According to DFT-r2SCAN, an O atom (bonded to 1 In, 1 Ga and 1 Zn; 3.21 Å from the defect) at an O vacancy holding one H (charge -1; as H on metal; the missing O was bonded to 1 In, 1 Ga and 2 Zn; nearest metals Ga at 1.9 Å, In at 2.2 Å, Zn at 2.2 Å, Zn at 2.7 Å and Zn at 3.6 Å) in amorphous InGaZnO4 (cooled at 270 K/ps) (remark: not checked against measurements; a learned potential made the glass; it may ionize in a larger cell; metals trap two of the electrons, and in HSE06 such forms are almost never as stable as charge +1; without the cell's charged background, about 0.2 eV higher per unit of positive charge; with the core hole its sign may differ) has an initial-state O 1s core-level binding energy shift relative to the O average in the defect-free film of -0.46 eV and an initial-state chemical shift of the O 1s XPS binding energy from the same atom's defect-free value of -0.07 eV.